First-principles data

When As1 Cs2 H3 O8 Se1 (P-1) is calculated with r2SCAN shifted to the HSE06 gap, the refractive index at long wavelengths is 1.58, the electronic permittivity is 2.49, the refractive index at 589 nm is 1.59, the birefringence at long wavelengths is 0.042, the birefringence at 589 nm is 0.044 and the Abbe number is 60.
We ran r2SCAN on Ca1 P2 U1 (R-3m) and found that its colour CIELAB (L*) is 65, its colour CIELAB (a*) is 5, its colour CIELAB (b*) is -3 and its colour CIELAB (C*) is 6.
When AgMnCl3 (R-3) is calculated with r2SCAN+U, the electron density of states mass is 0.37 m_e, the effective density of conduction states at 300 K is 5.6e+18 per cm³, the distance to the next conduction band of its spin is 0.93 eV, the hole mass is 4.8 m_e, the hole density of states mass is 7.9 m_e and the effective density of valence states at 300 K is 5.6e+20 per cm³.
When Au3 Ba2 In4 Rh1 (P-4m2) is calculated with r2SCAN, the absorption of a small sphere in water (400 to 700 nm) is 27 μm²/μm³ and the absorption of a small sphere in water (700 to 1350 nm) is 5.6 μm²/μm³.
We ran r2SCAN on Ag8Au2Zn (C2/m) and found that its volume is 17.0 Å³/atom.
We ran r2SCAN on As1 Fe5 (Cmmm) and found that its magnetisation is 2.12 T and its spin polarisation at Fermi level is -45 %.
When Al3 Ta1 (I4/mmm) is calculated with r2SCAN, the theoretical band gap with spin-orbit coupling is 0.00 eV.
When the 99Ru Mössbauer spectrum of Ba2CoRuO6 (C2/m) is calculated with r2SCAN, the isomer shift against Ru metal (Ru) is 0.02 mm/s, the quadrupole coupling (Ru) is 0.31 mm/s, the field gradient Vzz (Ru) is 3.95 ×10²¹ V/m² and the field gradient's asymmetry (Ru) is 0.55.
We ran r2SCAN on Al3 Hf2 N3 Sc4 (C2/c) and found that its formation energy is -1.23 eV/atom.
When Al2 Au3 Pd4 (C2/m) is calculated with r2SCAN, the interband ε2 (3 eV) is 8.5 and the interband ε2 (5 eV) is 5.4.
We ran r2SCAN on Mo3 N4 Ta3 (P4mm) and found that its wavelength (dip in reflectance) is 410 nm and its reflectance (dip in reflectance) is 43 %.
We ran r2SCAN on WFeRhIr (I-4m2) and found that its interband ε2 (3 eV) is 29 and its interband ε2 (5 eV) is 10.
We ran r2SCAN on Ag3 Ca2 Mg1 Sn4 (P-4m2) and found that its mean Bader charge (Ca) is 1.44 e, its mean Bader charge (Mg) is 1.53 e, its mean Bader charge (Ag) is -0.65 e and its mean Bader charge (Sn) is -0.62 e.
We ran r2SCAN+rVV10 on K2 Se5 (P212121) and found that its gap slope with pressure is -22.9 meV/GPa, its theoretical gap slope with log volume is 0.40 eV, its theoretical least direct gap slope with log volume is 0.63 eV and its hydrostatic bulk modulus is 17.6 GPa.
We ran r2SCAN on MnFe (Imma) and found that its width of hyperbolic range is 0.00 eV and its mean interband ε2 from 800 to 2500 nm is 33.
When Fe1 O6 Si2 (C2/c) is calculated with r2SCAN+U+rVV10, the theoretical least direct gap is 1.65 eV.